Computed values

- AlN, boron incorporated on the aluminum sublattice adjacent to scandium incorporated on the aluminum sublattice, charge -1, spin 1/2, about C1 symmetry, nucleus: N with 4 Al at 1.88 to 1.93 Å, 3.54 Å from the atom with the most spin: PBEsol on HSE06 geometries ¹⁴N isotropic hyperfine coupling constant 37.1 MHz, ¹⁴N anisotropic hyperfine constant b (A∥ = a + 2b) 1.16 MHz, ¹⁴N quadrupole coupling constant e²qQ/h 0.31 MHz, N↑ − N↓ in the atom's Voronoi cell 0.052 electrons
- wurtzite GaN [P63mc], Ca on Ga's site next to In on Ga's site, charge 0, spin 1/2, about C1 symmetry, nucleus: N with 4 Ga at 1.92 to 1.96 Å, 2.88 Å from the atom with the most spin: r²SCAN on HSE06 geometries (remark: in a test radical the isotropic part was over 25% off the all-electron value) ¹⁴N isotropic hyperfine coupling constant 4.83 MHz, ¹⁴N anisotropic hyperfine constant b (A∥ = a + 2b) 3.78 MHz